DFT results

compound  system  functional  remark  ⟨dNN⟩ around Pb [angstrom]  Pb displacement from the substitutional site [angstrom]  mean nearest-neighbour distance at the substitution site in the pristine host [angstrom]
3C-SiC (space group F-43m) with 1.56% of the C atoms replaced by Pb (7.6×10²⁰ cm⁻³)  ordered doping, neutral -43m-symmetry centers, lattice parameters constrained to those of the undoped r2SCAN crystal  r2SCAN  not checked against measurements  2.298  0.00  1.887
3C-SiC (F-43m) with Pb on 6.25% of the C sites (3.0×10²¹ cm⁻³)  periodic array of neutral dopants, at the undoped r2SCAN lattice, site symmetry -43m  r2SCAN  not checked against measurements  2.301  0.00  1.887